DFT results

HSE06 on r2SCAN geometries predicts that an O atom (bonded to 3 Ga; 2.29 Å from the defect) at interstitial H (charge +1; as a hydroxyl; nearest metals Ga at 2.4 Å, Ga at 2.4 Å, Ga at 2.8 Å, Zn at 2.9 Å and Ga at 3.0 Å) in amorphous In-Ga-Zn-O (In:Ga:Zn = 1:4:1) (remark: such values missed their lab check; a learned potential made the glass) has a quadrupole coupling C_Q of ¹⁷O of 5.08 MHz.
HSE06 on r2SCAN geometries gives an O atom (bonded to 2 Ga and 1 Zn; 2.38 Å from the defect) at interstitial H (charge -1; as H on metal; nearest metals Ga at 1.6 Å, Ga at 1.6 Å, Ga at 2.9 Å, Ga at 3.0 Å and Ga at 3.3 Å) in gallium zinc oxide (amorphous, 5 Ga per 1 Zn) (remark: such values missed their lab check; a learned potential made the glass; usually not the lowest form at this charge) a quadrupole coupling C_Q of ¹⁷O of 6.71 MHz.
LAK on r2SCAN geometries gives an O atom (bonded to 3 Ga; 3.84 Å from the defect) at interstitial H (charge -1; as a hydroxyl; nearest metals Ga at 2.5 Å, Ga at 2.6 Å, In at 2.6 Å, Ga at 2.8 Å and In at 2.8 Å) in indium gallium oxide (amorphous, 1 In per 2 Ga) (remark: such values missed their lab check; a learned potential made the glass; metals trap two of the electrons, and in HSE06 such forms are almost never as stable as charge +1; includes a lasting rearrangement of the glass) a quadrupole coupling C_Q of ¹⁷O of 4.51 MHz.
LAK on r2SCAN geometries gives an O atom (bonded to 3 In and 1 Zn; 3.15 Å from the defect) at an O vacancy holding two H (charge 0; as two H on metals; the missing O was bonded to 3 In; nearest metals In at 2.0 Å, In at 2.3 Å, In at 2.5 Å, Zn at 2.9 Å and In at 3.4 Å) in indium zinc oxide (amorphous, 5 In per 1 Zn) (remark: such values missed their lab check; a learned potential made the glass; the sign means little, as η is near 1) a quadrupole coupling C_Q of ¹⁷O of -2.78 MHz.
HSE06 on r2SCAN geometries gives an O atom (bonded to 4 Zn; 2.94 Å from the defect) at an O vacancy (charge 0; the missing O was bonded to 1 Ga and 3 Zn; nearest metals Ga at 1.4 Å, Zn at 2.0 Å, Zn at 2.4 Å, Zn at 2.5 Å and Ga at 3.4 Å) in gallium zinc oxide (amorphous, 1 Ga per 2 Zn) (remark: such values missed their lab check; a learned potential made the glass; includes a lasting rearrangement of the glass) a quadrupole coupling C_Q of ¹⁷O of 2.64 MHz.
r²SCAN gives an O atom (bonded to 3 Ga; 3.14 Å from the defect) at an O vacancy holding one H (charge +1; as H on metal; the missing O was bonded to 3 Ga; nearest metals Ga at 2.0 Å, Ga at 2.0 Å, Ga at 2.2 Å, Ga at 3.1 Å and Ga at 3.3 Å) in amorphous Ga2O3 (remark: such values missed their lab check; a learned potential made the glass; the sign means little, as η is near 1) a quadrupole coupling C_Q of ¹⁷O of -4.72 MHz and a field-gradient asymmetry η of 0.99.
r²SCAN gives an O atom (bonded to 1 In and 3 Zn; 3.78 Å from the defect) at an O vacancy (charge 0; the missing O was bonded to 2 In and 2 Zn; nearest metals In at 1.9 Å, In at 1.9 Å, Zn at 2.2 Å, Zn at 2.3 Å and Ga at 3.4 Å) in amorphous InGaZnO4 cooled from the melt at 3 K/ps (remark: such values missed their lab check; a learned potential made the glass) a quadrupole coupling C_Q of ¹⁷O of -3.03 MHz and a field-gradient asymmetry η of 0.62.
r²SCAN gives an O atom (neighbours Zn at 1.92 Å (which has 4 O), Zn at 2.04 Å (4 O), Ga at 2.08 Å (4 O), In at 2.12 Å (5 O); 2.49 Å from the defect) at an O vacancy (charge 0; the missing O was bonded to 2 Ga and 2 Zn; nearest metals Ga at 1.5 Å, Ga at 1.6 Å, Zn at 2.5 Å, Zn at 2.8 Å and Zn at 3.3 Å) in amorphous In-Ga-Zn-O (In:Ga:Zn = 1:1:4) (remark: such values missed their lab check; a learned potential made the glass; includes a lasting rearrangement of the glass) a quadrupole coupling C_Q of ¹⁷O of 1.68 MHz and a field-gradient asymmetry η of 0.41.
HSE06 on r2SCAN geometries predicts that an O atom (bonded to 3 Ga at 1.83 to 1.90 Å) in indium gallium oxide (amorphous, 1 In per 5 Ga) (defect-free, melt-quenched sample 7) (remark: such values missed their lab check; a learned potential made the glass) has a quadrupole coupling C_Q of ¹⁷O of 5.42 MHz.
r²SCAN gives an O atom (bonded to 2 In and 1 Zn at 1.87 to 2.19 Å) in indium zinc oxide (amorphous, 1 In per 2 Zn) (defect-free, melt-quenched sample 7) (remark: such values missed their lab check; a learned potential made the glass) a quadrupole coupling C_Q of ¹⁷O of -3.22 MHz and a field-gradient asymmetry η of 0.35.
r²SCAN predicts that an O atom (bonded to 1 In and 2 Ga; 3.26 Å from the defect) at an O vacancy (charge 0; the missing O was bonded to 2 In and 1 Ga; nearest metals Ga at 1.6 Å, In at 2.0 Å, In at 2.6 Å, In at 3.1 Å and In at 3.4 Å) in indium gallium oxide (amorphous, 2 In per 1 Ga) (remark: such values missed their lab check; a learned potential made the glass) has a quadrupole coupling C_Q of ¹⁷O of 4.55 MHz and a field-gradient asymmetry η of 0.21.
HSE06 on r2SCAN geometries predicts that an O atom (bonded to 1 In, 1 Ga and 2 Zn at 1.90 to 2.29 Å) in amorphous In-Ga-Zn-O (In:Ga:Zn = 2:1:1) (defect-free, melt-quenched sample 8) (remark: such values missed their lab check; a learned potential made the glass) has a quadrupole coupling C_Q of ¹⁷O of 3.97 MHz.
r²SCAN gives an O atom (bonded to 3 In; 3.57 Å from the defect) at an O vacancy holding two H (charge +2; as one H on metal and a hydroxyl; the missing O was bonded to 3 In and 1 Zn; nearest metals In at 2.1 Å, In at 2.1 Å, In at 2.6 Å, Zn at 2.9 Å and In at 3.2 Å) in indium zinc oxide (amorphous, 2 In per 1 Zn) (remark: such values missed their lab check; a learned potential made the glass) a quadrupole coupling C_Q of ¹⁷O of 4.13 MHz and a field-gradient asymmetry η of 0.25.
LAK on r2SCAN geometries gives an O atom (bonded to 2 Ga and 1 Zn; 3.19 Å from the defect) at interstitial H (charge +1; as a hydroxyl; nearest metals Ga at 2.4 Å, Zn at 2.5 Å, Ga at 2.5 Å, Ga at 2.6 Å and Zn at 3.3 Å) in amorphous Ga-Zn oxide (Ga:Zn = 2:1) (remark: such values missed their lab check; a learned potential made the glass) a quadrupole coupling C_Q of ¹⁷O of 4.92 MHz.
LAK on r2SCAN geometries gives an O atom (bonded to 2 Ga and 1 Zn; 3.64 Å from the defect) at interstitial H (charge +1; as a hydroxyl; nearest metals Ga at 2.2 Å, Zn at 2.3 Å, Zn at 2.3 Å, Zn at 2.7 Å and Zn at 2.8 Å) in amorphous In-Ga-Zn-O (In:Ga:Zn = 1:3:6) (remark: such values missed their lab check; a learned potential made the glass; includes a lasting rearrangement of the glass) a quadrupole coupling C_Q of ¹⁷O of 4.56 MHz.
HSE06 on r2SCAN geometries predicts that an O atom (bonded to 2 Ga and 1 Zn; 3.73 Å from the defect) at an O vacancy (charge 0; the missing O was bonded to 2 Ga and 1 Zn; nearest metals Ga at 1.5 Å, Ga at 1.7 Å, Zn at 2.5 Å, Ga at 3.5 Å and Ga at 3.8 Å) in gallium zinc oxide (amorphous, 1 Ga per 1 Zn) (remark: such values missed their lab check; a learned potential made the glass) has a quadrupole coupling C_Q of ¹⁷O of 6.67 MHz.